First-principles data

RhZn2Ga (P21/m) / r2SCAN / V/N 14.0 Å3/atom